crystal & symmetry & system & theory & remark & highest phonon wavenumber at q = 0 (without LO–TO splitting) [1/cm] & expt. \\
\hline
hexagonal yttrium disilicide & - & uniaxial strain ε = +1.6% along [0001] & GGA-PBEsol & without LO-TO splitting & 423 & - \\
CdPb$_5$S$_2$Se$_4$ & P1, no. 1 & in the unit cell of CdHg$_5$S$_2$Se$_4$ & GGA-PBEsol & without LO-TO splitting & 236 & - \\
Nb2RuAg & P4/mmm & - & HSE & without LO-TO splitting & 253 & - \\
rock-salt AlP & Fm-3m & - & LDA & without LO-TO splitting & 247 & AlP (F-43m): zone-centre TO phonon = 13.2 THz, or 440.3 cm⁻¹ \\
Ge2Sn5Si & Cmm2 & - & LDA & without LO-TO splitting & 348 & - \\
SrRuTeO6 & P312 & at 20 GPa & GGA-PBEsol & without LO-TO splitting & 739 & - \\
LaMo$_2$Si$_2$C & P4/mmm, no. 123 & - & r²SCAN & without LO-TO splitting & 509 & - \\
BaAu$_2$Ga$_2$ & I4/mmm, no. 139 & uniaxial strain ε = +2.25% along [001] & GGA-PBEsol & without LO-TO splitting & 163 & - \\